1. YMn2Cu (R3m): MACE-MPA-0 (machine-learned potential) (remark: without LO-TO splitting) highest Γ-point phonon frequency 218 cm⁻¹
2. Li2ReBr6 (R-3): rVV10 (remark: not the ground state) V/N 25.6 Å^3/atom